DFT results

## LiCu₃ZrSe₄ (space group P4̄3m)
r2SCAN shifted to the HSE06 gap results
long-wavelength index of refraction: 2.52
high-frequency relative permittivity: 6.36
real part of the complex refractive index at 589 nm: 2.72
Abbe coefficient: 9.2
direct absorption onset at α = 1 μm⁻¹: 2.90 eV
computed onset energy in excess of the band gap Eg: 0.23 eV

## Fe₂(C₂O₄)(HPO₄)₂·2H₂O (space group P1̄)
r2SCAN+U+rVV10 shifted to the HSE06 gap results
long-wavelength index of refraction: 1.69
high-frequency relative permittivity: 2.84
real part of the complex refractive index at 589 nm: 1.72
long-wavelength birefringence: 0.170
optical birefringence at 589 nm: 0.190
Abbe coefficient: 27

## NaMoCl₆ (space group P4₂/m)
r2SCAN+U+rVV10 shifted to the HSE06 gap results
long-wavelength index of refraction: 2.22
high-frequency relative permittivity: 4.91
real part of the complex refractive index at 589 nm: 3.10
long-wavelength birefringence: 0.029
optical birefringence at 589 nm: 0.320
direct absorption onset at α = 1 μm⁻¹: 1.57 eV

## C11H18O3S2 (space group C2)
r2SCAN+rVV10 shifted to the HSE06 gap results
long-wavelength index of refraction: 1.68
high-frequency relative permittivity: 2.82
real part of the complex refractive index at 589 nm: 1.70
long-wavelength birefringence: 0.066
optical birefringence at 589 nm: 0.070
Abbe coefficient: 48

## Na₃AuS₂ (space group R3̄c)
r2SCAN shifted to the HSE06 gap results
long-wavelength index of refraction: 2.05
high-frequency relative permittivity: 4.22
real part of the complex refractive index at 589 nm: 2.15
long-wavelength birefringence: 0.375
optical birefringence at 589 nm: 0.431
Abbe coefficient: 15

## NiIBr (space group P6₃mc)
r2SCAN+U+rVV10 shifted to the HSE06 gap results
long-wavelength index of refraction: 2.26
high-frequency relative permittivity: 5.11
real part of the complex refractive index at 589 nm: 2.40
long-wavelength birefringence: 0.105
optical birefringence at 589 nm: 0.131
direct absorption onset at α = 1 μm⁻¹: 2.97 eV

## SrMnNpO₅ (space group P1̄)
r2SCAN+U shifted to the HSE06 gap results
long-wavelength index of refraction: 2.16
high-frequency relative permittivity: 4.65
real part of the complex refractive index at 589 nm: 2.33
long-wavelength birefringence: 0.179
optical birefringence at 589 nm: 0.247
direct absorption onset at α = 1 μm⁻¹: 2.42 eV

## LiTlZnS₂ (space group I4̄m2)
r2SCAN shifted to the HSE06 gap results
long-wavelength index of refraction: 2.50
high-frequency relative permittivity: 6.24
real part of the complex refractive index at 589 nm: 2.69
long-wavelength birefringence: 0.009
optical birefringence at 589 nm: 0.006
direct absorption onset at α = 1 μm⁻¹: 2.74 eV

## C9H6N2O3 (space group P21/c)
r2SCAN+rVV10 shifted to the HSE06 gap results
long-wavelength index of refraction: 1.93
high-frequency relative permittivity: 3.72
real part of the complex refractive index at 589 nm: 2.03
long-wavelength birefringence: 0.372
optical birefringence at 589 nm: 0.456
Abbe coefficient: 10

## Ta₂CoIrSn₂ (space group Pm)
r2SCAN shifted to the HSE06 gap results
long-wavelength index of refraction: 4.17
high-frequency relative permittivity: 17.4
real part of the complex refractive index at 589 nm: 5.59
long-wavelength birefringence: 0.025
optical birefringence at 589 nm: 0.138
direct absorption onset at α = 1 μm⁻¹: 1.90 eV

## KNaNpCl₆ (space group P3̄1c)
r2SCAN+rVV10 shifted to the HSE06 gap results
long-wavelength index of refraction: 1.65
high-frequency relative permittivity: 2.72
real part of the complex refractive index at 589 nm: 1.67
long-wavelength birefringence: 0.010
optical birefringence at 589 nm: 0.011
Abbe coefficient: 36

## C₁₉H₁₉FeN (space group P2₁)
r2SCAN+rVV10 shifted to the HSE06 gap results
long-wavelength index of refraction: 1.76
high-frequency relative permittivity: 3.11
real part of the complex refractive index at 589 nm: 1.80
long-wavelength birefringence: 0.119
optical birefringence at 589 nm: 0.136
Abbe coefficient: 32